* SiMe3Cl adsorbed on fluorinated rutile TiO2(110), with 5.2 terminal F and 5.2 bridging F per nm², non-dissociative adsorption, θ = 0.87 nm⁻²: HSE06-D3//r2SCAN+rVV10 (remark: not checked against measurements; depends on the slab's thickness; the surface is metastable, as it has a lower form) adsorption energy E_ads (negative = exothermic) -0.49 eV
* zinc- and titanium-codoped wurtzite GaN, with 4.17% and 4.17% of cation sites occupied, respectively, σ = 0, monodomain, single SQS configuration, Ga44Zn2Ti2N48: r2SCAN+rVV10 clamped-ion piezoelectric constant e33 -0.92 C/m², e33, ionic part 1.73 C/m², unrelaxed-ion elastic constant C33 453 GPa
* hexagonal I3Mo (P63/mcm): optB88-vdW//rev-vdW-DF2 (remark: not checked against measurements; has imaginary modes; open d shells are described poorly without a U) E_f (from solid Mo and I₂ gas) -0.6 eV atom⁻¹
* isolated neutral He–Ca diatomic system, lowest-energy electronic state found: scalar-relativistic r2SCAN gap from the lowest to the next electron configuration found with the atoms 1.3 Å apart 0.81 eV, gap from the lowest to the next electron configuration found with the atoms 1.4 Å apart 0.79 eV, gap from the lowest to the next electron configuration found with the atoms 1.5 Å apart 0.79 eV, gap from the lowest to the next electron configuration found with the atoms 1.6 Å apart 0.79 eV, gap from the lowest to the next electron configuration found with the atoms 1.8 Å apart 0.83 eV, gap from the lowest to the next electron configuration found with the atoms 2 Å apart 0.88 eV
* Si-site Cl at the (110) twin boundary in NiSi (MnP structure type), area per solute atom of 0.68 nm²: PBEsol (remark: not checked against measurements) ΔE_seg for the lowest-energy segregation site, bulk NiSi substitutional reference (negative = attractive) -0.41 eV
* amorphous In-Ga-Zn oxide (In:Ga:Zn = 3:2:1), 24 Ga atoms, defect-free, quenched sample 2: HSE06 on r2SCAN geometries (remark: such values missed their lab check; a learned potential made the glass) average magnitude of the ⁷¹Ga quadrupole coupling constant C_Q over all Ga atoms 17.7 MHz, magnitude of the ⁷¹Ga quadrupole coupling constant C_Q averaged over the 16 atoms with 4 O nearest neighbors 20.1 MHz, magnitude of the ⁷¹Ga quadrupole coupling constant C_Q averaged over the 6 atoms with 5 O nearest neighbors 15.0 MHz
* α-cristobalite SiO2(101) with 4.9 single silanols per nm², etch step (*O)3Si(NH2) + H2O(g) → (*O)2Si(NH2)(OH) + *OH (H2O breaking the Si-O back bond), 1.63 nm² cell: r2SCAN+rVV10 Si-O distance at the transition state (a bond that the reaction forms) 1.74 Å, O-H distance at the transition state (a bond that the reaction forms) 0.99 Å, scissile O–H bond length in the transition structure 1.73 Å, scissile Si–O bond length in the transition structure 2.05 Å
* reaction SiI* → I* + Si* on Si-terminated MnP-type RhSi(011) (axes b < a < c): harmonic transition-state theory on RPBE//rev-vdW-DF2 log10(kf/s⁻¹) at 200 °C 10.0, log10(kf/s⁻¹) at 300 °C 10.4, log10(kf/s⁻¹) at 400 °C 10.7, log10 of the reverse rate coefficient in s⁻¹ per surface site at 300 °C, for unit coverages of the reacting species 10.2
* isolated neutral Ni–Pb diatomic system, lowest state found, referenced to the free atoms: scalar-relativistic CCSD(T) (remark: not checked against measurements; lacks spin-orbit coupling, which matters here; less sure, as one determinant describes the pair poorly) V(r = 1.2 Å) 77.27 eV, V(r = 1.3 Å) 48.92 eV, V(r = 1.4 Å) 31.19 eV, V(r = 2.2 Å) -1.686 eV
* reaction 3 Al(CH3)3(g) + 1/2 [ScCl3]2(g) → Al3Sc(s) + 3 C2H6(g) + 3 CH3Cl(g): ωB97M-V with measured sublimation enthalpies and rev-vdW-DF2's formation energy of the solid (remark: this method missed its lab check) enthalpy of reaction at 298 K 2.97 eV
* monoclinic ZrO2, space group P21/c, with C substituted on 6.25% of the cation sublattice, stress-free, Zr30C2O64 SQS supercell, one configuration: r2SCAN+rVV10 effective coordination number of C 3.0, average bond length of C 1.284 Å, effective coordination number of Zr 6.6, average bond length of Zr 2.138 Å, effective coordination number of O 3.1, average bond length of O 2.055 Å
* the reaction MoH(Cp)* → Mo(Cp)* + H* on Si-terminated tetragonal MoSi2(112): r2SCAN+rVV10//rev-vdW-DF2 (remark: the same calculation in rev-vdW-DF2 missed its lab check) Ea from the adsorbed reactant 0.08 eV
* the reactant complex of the gas-phase abstraction Ir(EtCp)(cod) + OH → Ir(cyclo[C(CHCH3)CHCHCHCH])(cod) + H2O, doublet; cod: 1,5-cyclooctadiene: PW6B95-D3(BJ)//ωB97X-D3(BJ) (remark: not checked against measurements) ΔH_298 with respect to the isolated reactants -100.7 kJ/mol
* cubic Al (Fm-3m), brittle cleavage along a (111) sheet of Zr solutes occupying Al lattice sites, zirconium sheet concentration 3.63/nm², equivalent to 1 in every 4 primitive planar cells, neutral supercell, split at an interlayer distance of 2.30 Å: r2SCAN+rVV10 on r2SCAN geometries (remark: not checked against measurements) ideal work of separation to form two relaxed surfaces 2.33 J m-2
* the aqueous cleavage of the Si-N bond of Si(OH)3-NH2 (a cluster model of silicon nitride) by water (helped by F⁻), 3 further explicit waters, etchant at 1 mol/L, associative path: r2SCAN-D4/SMD//B3LYP-D4 (remark: this method missed its lab check) ΔG of the reactant complex vs. separated reactants (25 °C) 1.0 kJ/mol, ΔG_TS1 relative to the sum of the isolated reactants (Si–O bond making, T = 25 °C) 43.2 kJ/mol, free energy ΔG of the reaction intermediate referenced to infinitely separated reactants (adduct, 25 °C) 37.7 kJ/mol, free energy of the second transition state (Si–N bond breaking and hydrogen transfer) with respect to the isolated reactants at 25 °C 49.2 kJ/mol, Gibbs free energy change from the separated reactants to the product complex at 25 °C -50.1 kJ/mol
* H interstitial near the amorphous HfO2/amorphous InGaZn4O7 interface, depth of 1.1 Å in amorphous InGaZn4O7 from interface 1, 1 O neighbor(s) in charge state +1, 1 Hf and 1 Zn neighbor(s) in charge state -1: HSE06 (remark: one site in one model; one charge is only metastable; the glass itself may hold the carrier; this method missed its lab check; includes rebonding) offset ΔQ of the potential energy minima in the configuration coordinate diagram, +1/-1 13.0 amu^½ Å